| crystal | symmetry | system | theory | remark | result | experiment |
|---|---|---|---|---|---|---|
| H2CdSnO4 | Pm | - | MACE-MPA-0 (machine-learned potential) | - | volume per atom 10.6 A^3/atom | - |
| Pb2HfTiO6 | Pmm2 | +0.8% biaxial strain in the (001) plane | PBE | - | E(ε) − E(0) 0.975 meV/atom; direction-averaged in-plane stress σip (positive for tension) 1.521 GPa | - |
| tetragonal Ti2PbSrO6 | P4mm | - | GW (G0W0 from PBE) | - | calculated band gap Eg 3.29 eV | Pb0.5Sr0.5TiO3 (alloy): optical gap 3.55 eV (film) |
| rhombohedral NiFeC2O6 | R-3 | - | PET-OMat-S (machine-learned potential) | not the ground state | single-crystal elastic constant C44 42.94 GPa; Poisson's ratio (Hill) 0.291; longitudinal wave speed cL in a polycrystal 6.860 km/s; transverse acoustic velocity vT in polycrystalline form 3.723 km/s; Debye temperature from elastic constants 578.8 K | - |